First-principles data

formula  case  theory  bond distance of the new Si-Si bond in the product state [Å]
Si(100)-(2×1)-H with singly H-terminated dimer atoms  reaction Si-H* + Si(nPr)(OMe)3 → Si-Si(nPr)(OMe)2* + MeOH (ligand exchange on a hydrogen-ended surface), 1.18 nm² cell  r2SCAN+rVV10  2.36